Computed values

According to PBEsol ΔSCF on r2SCAN geometries, the F-vacancy pair (F(O)–V(O)) in rutile titania (charge +3, atom: Ti with 4 O at 1.76 to 1.91 Å and 1 F at 2.07 Å, 2.1 Å from the defect) (remark: such values missed their lab check, which had only other elements) has a Ti 2p core-level binding energy shift from the defect-free crystal of -0.17 eV.